Calculated properties

Compound	Case	Method	Remark	Atom-to-midplane distance of the sheet [Å]
one calcium atom on an unsupported, defect-free monolayer of GaSe	adatom at its binding site	r²SCAN+rVV10	this method missed its lab check	3.88